Simulation summary

With r2SCAN+rVV10, we obtain for H2O2 adsorbed on bare Cu(100) (coverage 0.99 per nm², intact) (remark: at best metastable, as a reacted form is lower in r2SCAN+rVV10) a slab deformation energy of 0.04 eV, an E(adsorbate in adsorbed geometry) − E(relaxed free adsorbate) of 0.07 eV, an interaction energy of the deformed adsorbate and surface of -0.73 eV, a nonlocal dispersion contribution to the adsorption energy of -0.20 eV, an adsorption-induced change in zero-point energy of 0.00 eV and a highest harmonic ν̃ of the adsorbate of 3627 cm^-1.